* germanium vacancy (V_Ge) in the vicinity of the Ge(001)-Al2O3 interface, at a depth of 7.6 Å in the Ge from interface 1, between its upper (001) surface and Al2O3, site bound to 4 Ge: HSE (remark: one site in one model) net spin magnetic moment in charge state -3 1 Bohr magnetons, shortest Ge-Ge distance across the vacancy in charge state -3 3.04 Å, maximum on-site spin moment from Hirshfeld partitioning, on Ge, charge state -3 0.16 Bohr magnetons
* near-interface O vacancy in polar-face SiO2/4H-SiC interface model 3, 0.7 Å into the amorphous SiO2 from interface 1, the Si face, (0001), of 4H-SiC against SiO2, total charge 0, reaction: among the atoms of Si-Si + H2, a step that breaks H-H and forms Si-H and Si-H: HSE (remark: one path at one site in one model; not checked against measurements) initial-state energy, EIS, with the lone neutral site and H2 in the gas phase as the energy zero 0.02 eV, final-state energy, EFS, with the bare neutral site and H2 in the gas phase as the energy zero -2.01 eV